## tetragonal (P42/nmc) HfO2 with Gd on 12.5% of the cation sites and F on 6.25% of the anion sites, stress-free, one quasi-random Hf28Gd4O60F4 cell
r2SCAN+rVV10 results
remark: the tetragonal cell is distorted, and is tetragonal only on average
mean Born effective charge of Gd: 4.01 e
mean Born effective charge of Hf: 5.18 e
mean Born effective charge of O: -2.58 e
mean Born effective charge of F: -1.57 e